Calculated properties

A15 Zr3Sn, tin-site germanium (GeSn), 25% Ge-doped / revTPSS / density of electronic states g(E) within roughly 0.4 eV on either side of the Fermi level 1.228 states/eV per atom
NbWSe2Te2 [P3m1], selenium-site arsenic (AsSe) (next to 3 Nb), 1/8 substitution / PBE+D3(BJ) / density of electronic states g(E) within roughly 0.4 eV on either side of the Fermi level 0.477 states/eV per atom
ZnCuRh4O8 [F-43m] / PW91 / density of electronic states g(E) within roughly 0.4 eV on either side of the Fermi level 0.387 states/eV per atom
Zr2CO [R-3m] / GGA-PBEsol / density of electronic states g(E) within roughly 0.4 eV on either side of the Fermi level 0.302 states/eV per atom